First-principles data

## TaNi (P4/nmm), V substituting for Ta, 1 in 16
r²SCAN+SOC results
electronic DOS in a window of about ±0.4 eV centered on the Fermi energy: 0.534 states/eV per atom

## YCuSi (P4/nmm)
PBEsol results
electronic DOS in a window of about ±0.4 eV centered on the Fermi energy: 0.412 states/eV per atom

## RuCu₈ (I4/mmm)
r2SCAN results
electronic DOS in a window of about ±0.4 eV centered on the Fermi energy: 0.678 states/eV per atom
G_Hill: 50.90 GPa
Young's modulus (Voigt–Reuss–Hill average): 139.3 GPa
elastic tensor component C11: 275.4 GPa
elastic tensor component C12: 93.85 GPa
elastic tensor component C13: 161.3 GPa

## Ir₂CoPtGe₄Si₄ (P2/m)
r2SCAN results
electronic DOS in a window of about ±0.4 eV centered on the Fermi energy: 0.282 states/eV per atom
energy of mixing ΔE_mix (reference states: IrPtGe₂Si₂ and IrCoGe₂Si₂, both in space group R3̄m): 4.369 meV/atom

## Y3ZnAl2 (P4/mmm)
LDA results
electronic DOS in a window of about ±0.4 eV centered on the Fermi energy: 0.620 states/eV per atom

## Ni10Au2InCo3 (Pmmm)
r2SCAN results
electronic DOS in a window of about ±0.4 eV centered on the Fermi energy: 0.993 states/eV per atom
degree of spin polarisation around EF: -68.87 %
maximum site-projected spin moment: 2.166 μ_B
energy of mixing ΔE_mix (reference states: Ni₅AuIn₂ and Ni₅AuCo₂, both in space group I4/mmm): 26.37 meV/atom

## Mo₄Ni₃ (Cmmm)
PBEsol results
remark: doubtful: the cells may be in different spin or electronic states, so their differences needn't come from the stated change
electronic DOS in a window of about ±0.4 eV centered on the Fermi energy: 1.122 states/eV per atom

## HfSnTe4 (P3m1), In substituting for Sn, 1 in 4
r²SCAN+D3(BJ) results
electronic DOS in a window of about ±0.4 eV centered on the Fermi energy: 0.306 states/eV per atom

## Zr6V5BiC2 (R3m), far pair
r²SCAN+rVV10+SOC results
electronic DOS in a window of about ±0.4 eV centered on the Fermi energy: 1.113 states/eV per atom

## Mg₆CoSn₂ (P6̄2m), Al_Mg (13-fold site), site fraction 1/18
EV93 results
electronic DOS in a window of about ±0.4 eV centered on the Fermi energy: 0.460 states/eV per atom

## Sc₃CoAu₂ (P4/mmm), Nb_Sc (13-fold site), site fraction 1/12
AM05 results
electronic DOS in a window of about ±0.4 eV centered on the Fermi energy: 0.901 states/eV per atom
maximum site-projected spin moment: 0.002 μ_B

## VCl₂I (Amm2), Pb_V, site fraction 1/8
r²SCAN+D3(BJ) results
remark: doubtful: the average over energy may be far from the value at the Fermi level itself, and can even change the other way
electronic DOS in a window of about ±0.4 eV centered on the Fermi energy: 0.376 states/eV per atom

## Ni35Si (P-6m2)
EV93 results
electronic DOS in a window of about ±0.4 eV centered on the Fermi energy: 1.520 states/eV per atom
degree of spin polarisation around EF: -70.57 %
maximum site-projected spin moment: 0.684 μ_B

## Zr4PtGa (I422), Hf substituting for Zr, 1 in 16
PBEsol results
electronic DOS in a window of about ±0.4 eV centered on the Fermi energy: 1.057 states/eV per atom

## Sr₂MoAlO₆ (Fm3̄m), neutral Oᵢ, simulation box of 40 atoms
PBEsol results
electronic DOS in a window of about ±0.4 eV centered on the Fermi energy: 0.280 states/eV per atom
degree of spin polarisation around EF: 30.76 %
net spin magnetisation per cell: 1.636 μ_B
maximum site-projected spin moment: 0.344 μ_B

## Ba₂Cu₄GeSb₃ (C222), As_Sb (4-fold site), site fraction 1/9
r2SCAN results
electronic DOS in a window of about ±0.4 eV centered on the Fermi energy: 0.345 states/eV per atom

## Zr3Ti3GaSb2 (P-62m), Bi substituting for Sb, 1 in 6
MS0 results
electronic DOS in a window of about ±0.4 eV centered on the Fermi energy: 0.521 states/eV per atom

## Pt₂Pd₅ (C2/m), neutral V_Pd (next to 9 Pd and 3 Pt), simulation box of 28 atoms
HSE06 results
electronic DOS in a window of about ±0.4 eV centered on the Fermi energy: 1.155 states/eV per atom

## CrTiHfN3 (P3m1)
HSE06 results
remark: not the ground state
electronic DOS in a window of about ±0.4 eV centered on the Fermi energy: 0.230 states/eV per atom
degree of spin polarisation around EF: -14.80 %
maximum site-projected spin moment: 2.512 μ_B

## Sc2MnNi2 (C2/m), neutral Mn vacancy, 30-atom cell
BEEF-vdW results
electronic DOS in a window of about ±0.4 eV centered on the Fermi energy: 0.952 states/eV per atom
degree of spin polarisation around EF: -4.65 %
net spin magnetisation per cell: 3.171 μ_B
maximum site-projected spin moment: 3.347 μ_B

## β-FeB₄O₇, Cu_Fe, site fraction 1/4
PBEsol results
electronic DOS in a window of about ±0.4 eV centered on the Fermi energy: 0.222 states/eV per atom
degree of spin polarisation around EF: -99.20 %
net spin magnetisation per cell: 13 μ_B
maximum site-projected spin moment: 3.537 μ_B

## Ti₄Co₇Ge₆ (Im3̄m), Nb_Ti, site fraction 1/8
PBEsol results
electronic DOS in a window of about ±0.4 eV centered on the Fermi energy: 0.806 states/eV per atom

## NiCu₂Zn₃ (P4/mmm)
PBEsol results
electronic DOS in a window of about ±0.4 eV centered on the Fermi energy: 0.338 states/eV per atom
G_Hill: 51.82 GPa
Young's modulus (Voigt–Reuss–Hill average): 139.0 GPa
elastic tensor component C11: 221.7 GPa
elastic tensor component C12: 82.12 GPa
elastic tensor component C13: 134.4 GPa

## CuAl₇ (P4/mmm)
HSE06 results
electronic DOS in a window of about ±0.4 eV centered on the Fermi energy: 0.312 states/eV per atom